DFT results

r2SCAN on r2SCAN+rVV10 geometries run on bare amorphous Al2O3, surface Al atom (bonded to 3 O, and to C of the adsorbate; 0.1 Å below the adsorbate-free surface's top heavy atom) beside reacted InMe3 (split into C2H6In (on O) and CH3 (on Al)), coverage 0.90 per nm² (remark: one small patch, and a learned potential made the glass; other products may be lower) finished: initial-state Bader charge of Al (no core hole) = 2.42 e, net Bader charge of the core-ionized aluminum atom, core-hole charge included = 2.76 e